First-principles data

Calculations on interstitial Zn at the P core of the Lomer edge dislocation in gallium(III) phosphide in F-43m, #216 (Burgers vector 1/2⟨110⟩, line along ⟨110⟩, glide plane (001), core structure: 5/7 ring, one defect per 15.4 Å of line) with DFT-r2SCAN (remark: the crystal between the cell's cores is strongly sheared) yield a distance from Zn to its nearest atom (in the bulk, charge +2) of 2.40 Å and a Löwdin charge of Zn (in the bulk, charge +2) of 1.44 e.